Simulation summary

formula & functional & remark & result \\
\hline
P63mc CdS(10-10) on Cmcm BaZnOS(110) & r2SCAN+rVV10 & - & work of separation (WoS) 0.931 J m-2; shortest interfacial contact distance 2.27 angstrom; interface dipole (ID) 0.708 eV \\
Zr3Te(110) covered by TiAl(001), lattice match 3 & r2SCAN+rVV10 & - & work of separation (WoS) 3.92 J m-2; shortest interfacial contact distance 2.49 angstrom; ΔΦ (TiAl relative to Zr3Te) 1.05 eV \\
K2Se(111) covered by HfB2(0001) & r2SCAN+rVV10 & this method failed a lab check: work of separation & work of separation (WoS) 0.655 J m-2 \\
LiRhO2(0001) covered by SrO(100) & r2SCAN+rVV10 & - & work of separation (WoS) 1.45 J m-2; shortest interfacial contact distance 1.74 angstrom; interface dipole (ID) 0.738 eV \\
Fm-3m K2Te(111) on I41/amd ZrSiO4(100) & r2SCAN+rVV10 & - & work of separation (WoS) 0.343 J m-2; shortest interfacial contact distance 2.57 angstrom; interface dipole (ID) -1.58 eV \\
cubic GeTe(110) covered by GaSb(110) & r2SCAN+rVV10 & - & work of separation (WoS) 0.808 J m-2; shortest interfacial contact distance 2.74 angstrom; interface dipole (ID) -0.0603 eV \\
ZnSe(110) covered by Ti5Se4(100) & r2SCAN+rVV10 & this method failed a lab check: work of separation & work of separation (WoS) 0.234 J m-2 \\
YGa2(0001) covered by Al(111) & r2SCAN+rVV10 & - & work of separation (WoS) 2.35 J m-2; shortest interfacial contact distance 2.89 angstrom; ΔΦ (Al relative to YGa2) 0.280 eV \\
tetragonal GeO2(101) covered by Ti2GaC(0001) & r2SCAN+rVV10 & this method failed a lab check: work of separation & work of separation (WoS) 6.07 J m-2 \\
MoO3(100) covered by SnS2(0001) & r2SCAN+rVV10 & - & work of separation (WoS) 0.159 J m-2; shortest interfacial contact distance 3.09 angstrom; interface dipole (ID) -0.0896 eV \\
P2/c ScTaO4(110) on F-43m SiC(110) & r2SCAN+rVV10 & - & work of separation (WoS) 2.01 J m-2; shortest interfacial contact distance 1.70 angstrom; interface dipole (ID) -1.16 eV \\
GeAsSe(001) covered by polar orthorhombic ZrO2(100) & r2SCAN+rVV10 & - & work of separation (WoS) 0.483 J m-2; shortest interfacial contact distance 2.94 angstrom; interface dipole (ID) 0.823 eV \\
P6/mmm LaZn5(10-10) on Fd-3m Ge(110) & r2SCAN+rVV10 & this method failed a lab check: work of separation & work of separation (WoS) 2.39 J m-2 \\
hexagonal MoTe2(0001) covered by SnS2(0001) & r2SCAN+rVV10 & - & work of separation (WoS) 0.303 J m-2; shortest interfacial contact distance 3.86 angstrom; interface dipole (ID) 0.271 eV \\
LaRhO3(001) covered by NdRhO3(001) & r2SCAN+rVV10 & - & work of separation (WoS) 3.79 J m-2; shortest interfacial contact distance 2.06 angstrom; interface dipole (ID) 0.120 eV \\
BaSnO3(100) covered by monoclinic Ga2O3(100) & r2SCAN+rVV10 & - & work of separation (WoS) 1.99 J m-2; shortest interfacial contact distance 2.00 angstrom; interface dipole (ID) 0.611 eV \\
La2Hf2O7(110) covered by SrTiO3(110) & r2SCAN+rVV10 & - & work of separation (WoS) 1.03 J m-2; shortest interfacial contact distance 2.01 angstrom; interface dipole (ID) 0.751 eV \\
Bi2Te2Se(0001) covered by PbF2(111) & r2SCAN+rVV10 & - & work of separation (WoS) 0.340 J m-2; shortest interfacial contact distance 3.61 angstrom; interface dipole (ID) -0.0122 eV \\
CuBSe2(101) covered by GaP(110) & r2SCAN+rVV10 & - & work of separation (WoS) 1.09 J m-2; shortest interfacial contact distance 2.15 angstrom; interface dipole (ID) 0.0806 eV \\
MgTiO3(0001) covered by Fe2O3(0001) & r2SCAN+rVV10 & - & work of separation (WoS) 2.80 J m-2; shortest interfacial contact distance 2.10 angstrom; interface dipole (ID) 0.906 eV \\
Bi2Se3O10(100) covered by SrF2(111) & r2SCAN+rVV10 & - & work of separation (WoS) 0.462 J m-2; shortest interfacial contact distance 2.05 angstrom; interface dipole (ID) -0.860 eV \\
NdSb(100) covered by PtCoO2(0001) & r2SCAN+rVV10 & - & work of separation (WoS) 3.76 J m-2; shortest interfacial contact distance 2.55 angstrom; ΔΦ (PtCoO2 relative to NdSb) 1.32 eV \\
Ru7B3(0001) covered by Cu(111) & r2SCAN+rVV10 & - & work of separation (WoS) 3.86 J m-2; shortest interfacial contact distance 2.46 angstrom; ΔΦ (Cu relative to Ru7B3) 0.297 eV \\
GaP(110) covered by ThO2(110) & r2SCAN+rVV10 & - & work of separation (WoS) 1.38 J m-2; shortest interfacial contact distance 1.96 angstrom; interface dipole (ID) -3.26 eV \\